First-principles data

AsCo2LaSb (space group Fmm2, #42); PBEsol+SOC (remark: doubtful: it includes the strain energy of another functional's geometry); mixing energy relative to LaCo2As2 and LaCo2Sb2 in the I4/mmm structure 6.747 meV/atom